DFT-PBEsol run on tetragonal ZnSc2ZrN4 (#82) finished: volume = 14 Å³/atom
DFT-PBEsol run on cubic MgZrCuAg (#216) finished: formation energy = -0.1 eV/atom
LAK run on tetragonal ordered CdS0.5Te0.5 (#141) finished: density of states within about 0.4 eV of the Fermi level = 0.215 states/eV per atom
DFT-HSE06 run on CaMn2P2 (P-3m1), +1.5% uniaxial strain along [0001] (remark: doubtful) finished: energy relative to the unstrained cell = 1.352 meV/atom, uniaxial stress, positive in tension = 1.396 GPa
DFT-HSE06 run on monoclinic Mg2CdHgSe4 (#6), +1.5% (100) biaxial strain finished: theoretical smallest direct gap = 1.725 eV
DFT-PBEsol run on monoclinic YCuAl (#12) finished: bulk modulus = 87 GPa
DFT (LDA) run on hexagonal NbRuGe (#187) finished: theoretical band gap = 0.0 eV
DFT-PBEsol run on monoclinic In6NbSbTe4 (#12) finished: density = 7.109 g/cm³, mean distance to the nearest neighbour = 2.930 Å, lattice constant a = 23.25 Å, lattice constant b = 4.448 Å, lattice constant c = 6.453 Å, β of the conventional cell = 98.17 °
DFT-PBEsol run on BaCaZn2Sn2 (P-3m1) finished: Poisson's ratio (Hill average) = 0.215, longitudinal speed of sound in a polycrystal = 3.814 km/s, transverse speed of sound in a polycrystal = 2.298 km/s, elastic Debye temperature = 254.4 K
DFT-r2SCAN run on α-Hf, -1% (10-10) biaxial strain finished: phonon-limited resistivity at 300 K = 27 μΩ cm; vs measured: unstrained Hf (hcp, P63/mmc): resistivity 35.1 μΩ cm (293 K)
RS-DDH run on rhombohedral La2S3 (#148), at the lattice parameters of Lu2S3 finished: theoretical band gap = 3.1 eV; vs measured: unstrained La2S3 (phase not stated): band gap 2.8 eV
evGW0@r2SCAN run on cubic Li2HgSe (#225) finished: theoretical band gap = 0.2 eV